Calculations on TeSe3O (P1) with r²SCAN+rVV10 yield a single-crystal elastic constant C45 of -1.0 GPa, a single-crystal elastic constant C46 of 2.6 GPa and a single-crystal elastic constant C56 of -5.8 GPa. Calculations on Cs3Cr2Br9 (P63/mmc) with r²SCAN+U+rVV10 yield a bulk modulus divided by modulus of rigidity of 1.72, a longitudinal sound velocity vL of 2.47 km s⁻¹, a shear sound velocity of 1.41 km s⁻¹, an average elastic wave velocity vm of 1.57 km s⁻¹, a θ_Debye of 147 K and a minimum lattice thermal conductivity κ_min of 0.29 W/m-K.